Calculated properties

Compound; Space group; Case; Theory; WF [eV]
monoclinic Au3Sn2Ge2; C2/m; (001) slab, film thickness 12.5 Å; DFT (PBEsol); 4.47